Cr on Hf's site in monoclinic HfO2 (P21/c) (charge +2, spin 1, about C1 symmetry, nucleus: O with 1 Cr at 1.76 Å and 2 Hf at 2.16 to 2.19 Å, 1.76 Å from the atom with the most spin) was studied in DFT-HSE06 (remark: a lower, rearranged state exists), where its isotropic ¹⁷O hyperfine coupling a equals 1.23 MHz, its axial ¹⁷O hyperfine coupling b (A∥ = a + 2b) equals -6.55 MHz, its quadrupole coupling eQVzz/h of ¹⁷O equals -3.46 MHz, its field-gradient asymmetry η equals 0.64, its net spin on the atom (in its Voronoi cell) equals 0.021 electrons and its net p spin on the atom (in its PAW sphere) equals 0.009 electrons.